Within r²SCAN, a Ga atom (bonded to 5 O; 3.50 Å from the defect) at an O vacancy (charge 0; the missing O was bonded to 1 Ga and 3 Zn; nearest metals Zn at 1.6 Å, Zn at 1.6 Å, Zn at 1.9 Å, Ga at 2.2 Å and Ga at 3.2 Å) in Ga-Zn-O in the amorphous phase (Ga:Zn at. ratio 1:1) (remark: such values missed their lab check; a learned potential made the glass) is found to have a ⁷¹Ga C_Q of -8.9 MHz and an electric-field-gradient (EFG) asymmetry η of 0.87.
Within LAK on r2SCAN geometries, a Ga atom (bonded to 4 O; 3.92 Å from the defect) at interstitial H (charge -1; as H on metal; nearest metals Ga at 1.5 Å, Ga at 2.6 Å, Ga at 2.6 Å, Ga at 2.7 Å and Ga at 3.4 Å) in amorphous Ga₂O₃ (a-Ga₂O₃) (remark: such values missed their lab check; a learned potential made the glass; usually not the lowest form at this charge) is found to have a ⁷¹Ga C_Q of -13.2 MHz.
Within HSE06 on r2SCAN geometries, a Ga atom (bonded to 4 O; 3.06 Å from the defect) at interstitial H (charge -1; as a hydroxyl; nearest metals Zn at 2.5 Å, Ga at 2.5 Å, Ga at 2.6 Å, Zn at 2.9 Å and Ga at 3.1 Å) in amorphous In-Ga-Zn oxide (In:Ga:Zn = 1:2:1) (remark: such values missed their lab check; a learned potential made the glass; it may ionize in a larger cell; metals trap two of the electrons, and in HSE06 such forms are almost never as stable as charge +1; includes a lasting rearrangement of the glass) is found to have a ⁷¹Ga C_Q of -8.4 MHz.
A Ga atom (bonded to 5 O; 3.48 Å from the defect) at an O vacancy with one H 3.0 Å away (charge +1; as H on metal; the missing O was bonded to 2 In and 2 Ga; the metals nearest to the vacant site are In at 2.2 Å, Ga at 2.4 Å, Ga at 2.4 Å, In at 2.8 Å and Ga at 3.4 Å) in In-Ga-O in the amorphous phase (In:Ga at. ratio 1:1) was studied in HSE06 on r2SCAN geometries (remark: such values missed their lab check; a learned potential made the glass), where its ⁷¹Ga C_Q equals 29.0 MHz.